At the DD-r2SCAN level, gold at the hafnium position (Au_Hf) in monoclinic HfO2 (P21/c) (total magnetic moment 0 μB for q = -1 and 1 μB for q = -2) (remark: the host also self-traps holes; such barriers missed their lab check, and real ones can be far lower) shows a classical hole trapping barrier from configuration-coordinate potential energy curves, defect charge -2 before capture of 1.32 eV and a ΔEb for h⁺ capture (Marcus), initial charge state -2 of 0.95 eV.